| Compound | Functional | Remark | Reaction energy (each species adsorbed separately) [eV] |
|---|---|---|---|
| the reaction CH3CCHC* → CH2CCHC* + H* on Co/Si-terminated CoSi2(110) | rev-vdW-DF2 | not checked against measurements | 0.24 |